crystal, case, method, remark, result
a Se vacancy near the interface of amorphous Al2O3 on monolayer WSe2, "1.5 Å into the monolayer WSe2 from interface 2, at a site bonded to 3 W", r2SCAN+rVV10, one site in one model; one charge is only metastable; not converged with the cell's size; the same calculation in HSE06 missed its lab check, "E_t − E_V (-1/-2, ML WSe₂) 1.53 eV"
interstitial hydrogen near the interface between amorphous HfO₂ and monolayer WSe₂, "0.4 Å from interface 2 on the monolayer WSe₂ side, q = +1: bonded to 1 O, q = -1: bonded to 2 Hf", TASK, one site in one model; one charge is only metastable; its depth differs with its charge; the same calculation in HSE06 missed its lab check, "E_t − E_V (+1/-1, ML WSe₂) 1.77 eV"